| Formula | Symmetry | Case | Functional | EA [eV] |
|---|---|---|---|---|
| GaAlN2 | Pmc21 | (010) surface, 5.4 Å film | PBE0@PBE | 2.79 |
| HgTe (mercury telluride) | - | film, in (110) orientation,, about 14 Å thick, with Se for the outermost Te | HSE06@PBE | 5.01 |